formula	space group	case	functional	remark	formation energy E_f [eV]
Sc6PTe3Se2	C2/m, #12	neutral point defect Te_Se, 36-atom host supercell, chemical potentials taken from the elemental phases	r2SCAN+SOC	doubtful: it includes the strain energy of another functional's geometry	1.22
Ta2NbRh2Co7	P4mm	neutral Ta-on-Nb antisite, 48-atom cell, from the pure elements	MACE-MPA-0 (machine-learned potential)	-	-0.33
Al8NiY2	P4/mmm, #123	neutral point defect Al_Y, 33-atom host supercell, chemical potentials taken from the elemental phases	optB88-vdW	doubtful: it includes the strain energy of another functional's geometry	2.55
InPt3La2Ge4	P-4m2, #115	neutral point defect V_Ge (site 3 of 3), 30-atom host supercell, chemical potentials taken from the elemental phases	r²SCAN	-	1.10
Cd6S5Se	Cm, #8	neutral point defect V_Cd (site 3 of 6), 36-atom host supercell, chemical potentials taken from the elemental phases	r²SCAN	-	4.39
Sc3ZrO	Pm-3m	neutral Sc vacancy, 40-atom cell, from the pure elements	r²SCAN	-	2.67
Al3Fe2	I4/mmm, #139	neutral point defect V_Fe, 25-atom supercell, Fe-rich conditions	PBEsol	-	1.23
ZrI4	C2/c, #15	neutral point defect V_I (site 3 of 4), 40-atom supercell, Zr-rich conditions	r2SCAN+rVV10	doubtful: it includes the strain energy of another functional's geometry	1.27
Ta3Mo	Pmma	neutral Ta vacancy (site 2 of 3), 32-atom cell, Mo-rich	SCAN+rVV10	doubtful: it includes the strain energy of another functional's geometry	3.59
TiBaF5	C2/c, #15	neutral point defect V_F (site 2 of 3), 42-atom host supercell, chemical potentials taken from the elemental phases	r²SCAN	-	6.25
Ir5Ge7	I4mm, #107	neutral point defect Ge_Ir (10-fold site), 36-atom supercell, Ge-rich conditions	r2SCAN+rVV10	-	0.75
Cs2Sr2AsBi	P4mm, #99	neutral point defect As_i, 24-atom host supercell, chemical potentials taken from the elemental phases	r²SCAN	-	0.21
Cs3TeO4F	P-43m, #215	neutral point defect V_Te, 36-atom host supercell, chemical potentials taken from the elemental phases	SevenNet-l3i5 (machine-learned potential)	-	10.85
HMnCl3	P-1, #2	neutral point defect V_Cl (site 2 of 3), 30-atom host supercell, chemical potentials taken from the elemental phases	r2SCAN+rVV10	not the ground state	4.10
SnCa4P	P4/mmm, #123	neutral point defect Ca_Sn, 24-atom host supercell, chemical potentials taken from the elemental phases	HSE06	doubtful: it includes the strain energy of another functional's geometry	5.64
MnZnAsO	P4mm, #99	neutral point defect As_i, 32-atom host supercell, chemical potentials taken from the elemental phases	r2SCAN+rVV10	doubtful	0.85
ordered RuCl2.5I0.5	Amm2, #38	neutral point defect Xe_i, 32-atom host supercell, chemical potentials taken from the elemental phases	optB86b-vdW	doubtful: it includes the strain energy of another functional's geometry	2.59
WTa6C7	P-1, #2	neutral point defect V_C (site 2 of 4), 42-atom host supercell, chemical potentials taken from the elemental phases	HSE06	doubtful: it includes the strain energy of another functional's geometry	0.51
GaIn2Te2Se	I4mm, #107	neutral point defect V_Te (next to 4 Ga and 2 In), 30-atom host supercell, chemical potentials taken from the elemental phases	PBEsol	-	0.96
Au2AgZn	P4/mmm	neutral N interstitial, 32-atom cell, from the pure elements	PBEsol	-	2.83
TiSn4S9Se	P1	neutral S vacancy (site 6 of 9), 30-atom cell, from the pure elements	r2SCAN+D3(BJ)	-	2.15
ordered Hf0.75Zr0.25N	R3m, #160	neutral point defect V_Hf (site 1 of 3), 32-atom host supercell, chemical potentials taken from the elemental phases	PBEsol	-	3.62
Ta4Nb2C3	P31m	neutral N interstitial, 27-atom cell, from the pure elements	HSE06	doubtful: it includes the strain energy of another functional's geometry	-1.48
AgNCO	R-3, #148	neutral point defect V_O, 24-atom host supercell, chemical potentials taken from the elemental phases	r²SCAN	-	0.16